Calculated properties

monoclinic ordered Hf0.5ZrTi0.5SO3 (space group C2) by SevenNet-l3i5 (machine-learned potential) -> maximum zone-centre vibrational frequency of the computational cell 747.5 cm⁻¹
tetragonal ordered CaAu5Al0.5Ga0.5 (space group P-4m2) by PET-OMAD-S (machine-learned potential) -> maximum zone-centre vibrational frequency of the computational cell 264.7 cm⁻¹, ΔE_mix vs. I-4m2 CaAu5Ga and I-4m2 CaAu5Al -0.882 meV atom⁻¹
orthorhombic ordered CsMgZn3As2.5P0.5 (space group Fmm2) by SevenNet-l3i5 (machine-learned potential) -> maximum zone-centre vibrational frequency of the computational cell 283.6 cm⁻¹, ΔE_mix vs. Pmm2 CsMgZn3As3 and Pmm2 CsMgZn3P3 -2.045 meV atom⁻¹
monoclinic ordered Sn0.25Ge0.75S0.25Te0.25Se0.5 (space group Pm) by SevenNet-l3i5 (machine-learned potential) -> maximum zone-centre vibrational frequency of the computational cell 206.7 cm⁻¹